Simulation summary

## La2RuRh3Sb4 (P-4m2)
DFT-r2SCAN results
mean Bader basin volume (La): 22.3 Å³
mean Bader basin volume (Ru): 20.9 Å³
mean Bader basin volume (Rh): 21.0 Å³
mean Bader basin volume (Sb): 22.1 Å³